clean Mo(110) vs. a-Si3N4, σ(NH2) = 4.3 nm⁻², σ(NH) = 4.3 nm⁻², initial uptake of MoCl5 after the inhibitor pivalic acid (100 Pa; a full layer wherever it stays), p_precursor = 10 Pa
functional: transition-state theory on optB88-vdW//r²SCAN+rVV10 (no better than guessing on published processes)
remark: r2SCAN+rVV10 missed its lab check on sticking probabilities; first steps on ideal surfaces, not a film's selectivity; one patch of a glass that a learned potential made; the limits are for a further step that takes 1 s or no time; the slab has a lower form; this approach missed its lab check on selectivity; uptake on Si3N4 may be too low
lower bound on log10(r_uptake on Mo(110) / r_uptake on Si3N4) at 250 °C: 53.0
upper limit of the common logarithm of the uptake rate on Mo(110) divided by that on Si3N4, 250 °C: 55.6